DFT results

Crystal	Space group	Functional	Remark	Calculated bandgap energy [eV]	lab value
MgGa2Te4	I-4	HSE06	-	2.18	-
GeS2	Pmc21	DD-r²SCANH with spin-orbit coupling	-	2.95	GeS2 (phase not stated): band gap 3.4 eV
LaRhPdSn2	P2_1/m, no. 11	r²SCAN	-	0.00	-
Pb3Bi2Te6	P3_112, no. 151	HSE06	-	1.03	-
Si16BC14N	P-42m, no. 111	HSE06	-	1.90	-
KCo2Te2	Cmmm, no. 65	r²SCAN	-	0.50	-
SrMg2As2	P-3m1, no. 164	TASK	-	2.47	-
Cu2WTe4	I-42m, no. 121	HSE06	-	1.18	-
cassiterite (SnO2)	-	DD-r²SCANH with spin-orbit coupling	-	3.97	band gap 3.5 eV (approximate)
WN2	Fd-3m, no. 227	HSE06	-	1.42	-
Li3Mg2ZnAs3	P3m1, no. 156	r²SCAN	-	1.55	-
Li2NiIn2O5	C2/c, no. 15	r²SCAN	-	1.89	-
BeSc2TiO6	Pnma, no. 62	r²SCAN	-	3.84	-
CsNa2Be6(BO3)5	C2	DD-RSH-CAM with spin-orbit coupling	-	9.05	-
ordered CsIn0.5Ga0.5Te2	I-42m, no. 121	HSE06	-	1.80	-
Mg6NbO8	Cmmm	HSE06	-	1.17	-
K2Nb2O5	P4/mmm	r²SCAN	-	0.00	-
Mo2NiP3	P63/mmc	r²SCAN	-	0.00	-
Rb6PdGe2S8	C2/m	HSE06	-	2.73	-
NaC6	P6/mmm, no. 191	r²SCAN	-	0.00	-
B3AsSe2	R3m	HSE06	-	1.73	-
Sm11Ni4In9	Cmmm	r²SCAN+rVV10	4f levels left out	0.00	-
Pt2GeO6	Pnnm, no. 58	HSE06	-	2.33	-
Tl2VO3	Pnma, no. 62	r²SCAN+U	-	0.90	-
PaMgCSb	P4/nmm, no. 129	r²SCAN	-	0.69	-
ordered Mg0.5Cd0.5I2	R-3m, no. 166	HSE06+D3	-	3.31	-
ScGeSbTe4	Pnma, no. 62	HSE06	-	0.73	-
Na6Be3(BO3)4	R3c, no. 161	r²SCAN	-	3.72	-
Ta3Ru2	R-3m, no. 166	PBEsol	-	0.00	-
CsGeCl3	P2_1/c, no. 14	HSE06	-	4.19	-
β-KBiP2Se6	-	G0W0 with spin-orbit coupling	-	2.27	-
Zn4Sb2Te3	P-4m2, no. 115	r²SCAN+rVV10	-	1.08	-